Task: estimate the r²SCAN result for ordered Cd0.5Hg0.5S (space group R3m) (+0.75% isotropic strain within the (10-10) plane).
Answer: strain energy 0.667 meV atom⁻¹ and mean biaxial stress (tension positive) 0.556 GPa

Task: estimate the SevenNet-l3i5 (machine-learned potential) result for Cu6ZnO8 (space group Fm-3m) (-1.5% uniaxial strain along [111]).
Answer: strain energy 0.641 meV atom⁻¹ and tension-positive uniaxial stress -1.085 GPa

Q: What does MACE-MPA-0 (machine-learned potential) give for Co3FeSc2 (space group R-3m) (+0.8% isotropic strain within the (0001) plane)?
A: The strain energy is 1.121 meV atom⁻¹ and the mean biaxial stress (tension positive) is 1.584 GPa.

Q: What does PBEsol give for AlLa4O12Y3 (space group P-1) (+2.4% equibiaxial strain in (100), other strain components zero)?
A: The strain energy is 15.23 meV atom⁻¹ and the mean biaxial stress (tension positive) is 7.126 GPa.